DFT results

Within LDA + Landauer transport, the L10 TiAl(101) / 7.2 Cl atoms per nm² / L10 TiAl(101) junction (stacking from bottom to top, close-packed rows parallel, leads aligned) (remark: the same calculation in r2SCAN missed its lab check on sharp joins of pure metals; an idealized interface; its magnetic state is unsure; a lower structure may exist) is found to have an AR_↑ of 4.80 fΩ m² and a RA_↓ of 4.80 fΩ m².